trigonal ordered Ga0.5In0.5N (P3m1) | SevenNet-0+D3(BJ) (machine-learned potential) | atomic volume: 14 Å^3/atom